Computed values

| compound | system | theory | remark | result |
|---|---|---|---|---|
| reaction Sc(acac)3* → Sc(acac)2* + acac* on Al/Sc-terminated Al3Sc(111) precovered with 6.9 H per nm² | 2.03 nm² cell, acac: acetylacetonate | r²SCAN+rVV10//rev-vdW-DF2 | the same calculation in rev-vdW-DF2 missed its lab check on clean surfaces' barriers; the search may have missed a lower arrangement of the layer; DFT didn't follow the whole path | activation barrier from the adsorbed reactant 1.40 eV; energy of the transition state relative to the gas-phase reactant -0.91 eV; energy of the transition state less that on the clean surface, both relative to the gas 1.47 eV |
| the reaction Mo(cyclo[C(CHCH3)CHCHCHCH])* → Mo* + cyclo[C(CHCH3)CHCHCHCH]* on Mo(110) | - | r²SCAN+rVV10//rev-vdW-DF2 | the same calculation in rev-vdW-DF2 missed its lab check; an adsorbate's ring lies on the surface, and has nearly left its metal | activation barrier from the adsorbed reactant 0.22 eV |
| dissociation of adsorbed Rh(CH2CHCH2)(CO)2 to adsorbed Rh(CH2CHCH2)(CO) and CO on the Rh(111) surface with NH preadsorbed at a coverage of 6.0 nm⁻² | slab cell with a surface area of 1.01 nm² | RPBE//rev-vdW-DF2 | the layer rearranges into a higher form than its reference, and a lower one may exist | activation barrier from the adsorbed reactant 0.15 eV; energy of the transition state relative to the gas-phase reactant -0.30 eV; energy of the transition state less that on the clean surface, both relative to the gas 1.11 eV |
| dissociation of adsorbed SiH2I2 into SiH2I* and I* on Si-terminated Mo3Si(110) bearing 3.7 PF3 per nm² | slab cell with a surface area of 1.35 nm² | RPBE//rev-vdW-DF2 | the layer rearranges into a higher form than its reference, and a lower one may exist; only an estimate, as no saddle converged; the reactant is unbound in this method, so this means little | activation barrier from the adsorbed reactant 0.07 eV |
| the reaction Hf(CH3O)(MeCp)2(CH3)* → Hf(MeCp)2(CH3)* + CH3O* on Si-terminated HfSi(210) (axes b < c < a) | - | r²SCAN+rVV10//rev-vdW-DF2 | the same calculation in rev-vdW-DF2 missed its lab check; DFT didn't follow the whole path | activation barrier from the adsorbed reactant 0.38 eV; energy of the transition state relative to the gas-phase reactant -1.70 eV |
| the reaction Co(tmeda)* → Co(CH3N(CH2)CH2CH2N(CH3)CH3)* + H* on Al/Co-terminated CoAl(110) precovered with 5.5 AlCl per nm² | 0.91 nm² cell, tmeda: tetramethylethylenediamine | r²SCAN+rVV10//rev-vdW-DF2 | the same calculation in rev-vdW-DF2 missed its lab check on clean surfaces' barriers; the energy of spin polarization is rev-vdW-DF2's; an adsorbed state may be short-lived; the slab's lower magnetic state isn't used | activation barrier from the adsorbed reactant 0.82 eV; reverse activation barrier from the separately adsorbed products 1.45 eV |
| decomposition of surface-bound CH3C(CH)(CH3)NH2 to surface-bound CH3C(C)(CH3)NH2 and hydrogen adatom on W(110) | - | RPBE//rev-vdW-DF2 | - | activation barrier from the adsorbed reactant 0.25 eV |
| cyclo[CH(SiH2)CHCHCHCH]* + * → cyclo[CH(SiH)CHCHCHCH]* + H* on Ti5Si3(0001) (Si/Ti-terminated) | - | rev-vdW-DF2 | this method missed its lab check; the program warned about an electronic state; the barrier may be too low, as DFT didn't follow the whole path | activation barrier from the adsorbed reactant 0.68 eV |
| the reaction Ru(EtCp)(dmpd)* → Ru(cyclo[C(CH2CH3)CCHCHCH])(dmpd)* + H* on Ru(10-15) precovered with 11.8 H per nm² | 1.69 nm² cell, dmpd: 2,4-dimethylpentadienyl | RPBE//rev-vdW-DF2 | the barrier may be far too high, as the path may not begin at the reactant's lowest pose; the reactant is unbound in this method, so this means little | activation barrier from the adsorbed reactant 1.37 eV |
| SiF2I(a) → SiFI(a) + F(a) on the Si-terminated (110) face of Mo5Si3 | - | r²SCAN+rVV10//rev-vdW-DF2 | the same calculation in rev-vdW-DF2 missed its lab check | activation barrier from the adsorbed reactant 0.61 eV |
| the reaction Ti(CH3)2Cp2* → Ti(cyclo[CCHCHCHCH])(CH3)2(Cp)* + H* on Si-terminated C54-TiSi2(111) precovered with 8.8 Si per nm² | 1.82 nm² cell | optB88-vdW//rev-vdW-DF2 | the same calculation in rev-vdW-DF2 missed its lab check on clean surfaces' barriers; a pose with a barely broken bond is lower; an adsorbed state may be short-lived; the search may have missed a lower arrangement of the layer | activation barrier from the adsorbed reactant 0.92 eV |
| reaction Si2H6* → 2 SiH3* on Si-terminated tetragonal MoSi2(112) precovered with 1.8 C6H6 per nm² | slab cell with a surface area of 1.65 nm² | RPBE//rev-vdW-DF2 | the reactant is unbound in this method, so this means little | activation barrier from the adsorbed reactant 1.24 eV |
| the reaction Al(CH3CH(CH2)CH3)2(iPr-amd)* → Al(CH3CH(CH2)CH3)(iPr-amd)* + CH3CH(CH2)CH3* on Al-terminated NiAl(100) | iPr-amd: N,N'-diisopropylacetamidinate | RPBE//rev-vdW-DF2 | the reactant is unbound in this method, so this means little | activation barrier from the adsorbed reactant 0.47 eV |
| SiH3CH3* → CH3* + SiH3* over NiSi(111) terminated by Ni and Si, Cl precoverage 6.9 nm⁻² | slab cell with a surface area of 1.16 nm² | r²SCAN+rVV10//rev-vdW-DF2 | the same calculation in rev-vdW-DF2 missed its lab check on clean surfaces' barriers; the barrier may be too high, as the path starts above the reactants' lowest state; the saddle has no imaginary mode on a rigid slab; the layer rearranges into a higher form than its reference, and a lower one may exist | activation barrier from the adsorbed reactant 2.17 eV; energy of the transition state relative to the gas-phase reactant 1.67 eV |
| splitting of surface-bound Al(CH3)2Cl into surface-bound Al(CH3)2 and Cl on the Al/Ir-terminated (110) face of IrAl already carrying 2.9 CH2CHCH2 adsorbates per square nanometer | slab cell with a surface area of 1.02 nm² | rev-vdW-DF2 | this method missed its lab check on clean surfaces' barriers; the layer rearranges into a higher form than its reference, and a lower one may exist | activation barrier from the adsorbed reactant 1.25 eV; energy of the transition state relative to the gas-phase reactant -0.51 eV |
| reaction NiCp(NO)* → Ni(NO)* + (Cp)* on Ni-terminated δ-Ni2Si(100) (axes b < a < c) | - | r²SCAN+rVV10//rev-vdW-DF2 | the same calculation in rev-vdW-DF2 missed its lab check; an adsorbate's ring lies on the surface, and has nearly left its metal | activation barrier from the adsorbed reactant 1.20 eV |
| decomposition of adsorbed SiH3N(C(CH3)(NCH(CH3)2))(CH(CH3)2) to adsorbed SiH2N(C(CH3)(NCH(CH3)2))(CH(CH3)2) and adsorbed H on Cu(111) | - | RPBE//rev-vdW-DF2 | a lower, chelated state may have been missed; the reactant is unbound in this method, so this means little | activation barrier from the adsorbed reactant 0.07 eV |
| CCHCHCHC* splitting into CHCHC* and CHC* on the (110) facet of D0₂₃-ZrAl3, Al-terminated | - | RPBE//rev-vdW-DF2 | - | activation barrier from the adsorbed reactant 1.39 eV |
| the reaction Co(EtCp)2* → Co(EtCp)* + (EtCp)* on Si-terminated CoSi2(111) precovered with 4.7 I per nm² | 1.49 nm² cell | rev-vdW-DF2 | this method missed its lab check on clean surfaces' barriers; includes a transfer of charge that depends on the cell, and is probably overstated; DFT didn't follow the whole path | activation barrier from the adsorbed reactant 2.44 eV |
| reaction Ir(MeCp)(cod)* → Ir(cod)* + (MeCp)* on Ir(211) | cod: 1,5-cyclooctadiene | optB88-vdW//rev-vdW-DF2 | the same calculation in rev-vdW-DF2 missed its lab check; an adsorbate's ring lies on the surface, and has nearly left its metal | activation barrier from the adsorbed reactant 0.37 eV |
| the reaction CH3CHOH* → CH3COH* + H* on Pt(111) | - | r²SCAN+rVV10//rev-vdW-DF2 | the same calculation in rev-vdW-DF2 missed its lab check | activation barrier from the adsorbed reactant 0.42 eV |
| reaction Ni(CH3CH(CH2)CH3)Cl* → NiCl* + CH3CH(CH2)CH3* on Al-terminated Ni2Al3(10-11) | - | r²SCAN+rVV10//rev-vdW-DF2 | the same calculation in rev-vdW-DF2 missed its lab check | activation barrier from the adsorbed reactant 0.21 eV |
| decomposition of SiH2Cl2* to SiH2Cl* + Cl* over silicon-terminated TaSi2(10-12) with preadsorbed tantalum (17.7 atoms/nm²) | slab cell with a surface area of 1.53 nm² | RPBE//rev-vdW-DF2 | the surface itself rearranges; an adsorbed state may be short-lived; it may split as it lands; the layer has a lower arrangement that the search missed; further bonds break past the saddle | activation barrier from the adsorbed reactant 0.02 eV |
| reaction Hf(N(CH3)2)2(NH2)(Cp)* → Hf(N(CH3)2)(NH2)(Cp)* + N(CH3)2* on Hf/N-terminated HfN(100) | - | RPBE//rev-vdW-DF2 | - | activation barrier from the adsorbed reactant 0.51 eV |
| the reaction Cu(hfac)(cod)* → Cu(CF3C(O)CC(CF3)O)(cod)* + H* on Al/Cu-terminated θ-CuAl2(101) | cod: 1,5-cyclooctadiene, hfac: hexafluoroacetylacetonate | RPBE//rev-vdW-DF2 | the surface itself rearranges; the barrier may be too low, as DFT didn't follow the whole path; a much lower path may exist; it probably has a faster way to split | activation barrier from the adsorbed reactant 1.82 eV; energy of the transition state relative to the gas-phase reactant 1.56 eV |
| the reaction Ru(C2H5)F4* → Ru(C2H4)F4* + H* on Al/Ru-terminated RuAl(110) | - | RPBE//rev-vdW-DF2 | - | activation barrier from the adsorbed reactant 1.33 eV |
| reaction SiBr3Cl* → SiBr3* + Cl* on Si-terminated ZrSi2(021) (axes c < a < b) | - | r²SCAN+rVV10//rev-vdW-DF2 | the same calculation in rev-vdW-DF2 missed its lab check; DFT didn't follow the whole path | activation barrier from the adsorbed reactant 0.28 eV; energy of the transition state relative to the gas-phase reactant -0.21 eV |
| the reaction SiH3N(CH3)2* → N(CH3)2* + SiH3* on Si-terminated MnP-type RhSi(011) (axes b < a < c) precovered with 12.6 Si per nm² | 1.58 nm² cell | optB88-vdW//rev-vdW-DF2 | the same calculation in rev-vdW-DF2 missed its lab check on clean surfaces' barriers; the surface itself rearranges; the search may have missed a lower arrangement of the layer; DFT didn't follow the whole path | activation barrier from the adsorbed reactant 0.38 eV; reverse activation barrier from the separately adsorbed products 0.93 eV; energy of the transition state relative to the gas-phase reactant -0.48 eV |
| CHCNH2* → CHCNH* + H* on η2-CuAl(001) (Al/Cu-terminated, axis convention b < c < a) | - | optB88-vdW//rev-vdW-DF2 | the same calculation in rev-vdW-DF2 missed its lab check | activation barrier from the adsorbed reactant 1.49 eV; energy of the transition state relative to the gas-phase reactant -1.24 eV |
| dissociation of adsorbed SiHCl3 into SiCl3* and H* on Si-terminated NiSi2(111) bearing 1.7 PF3 per nm² | slab cell with a surface area of 1.15 nm² | RPBE//rev-vdW-DF2 | the reactant is unbound in this method, so this means little | activation barrier from the adsorbed reactant 0.58 eV |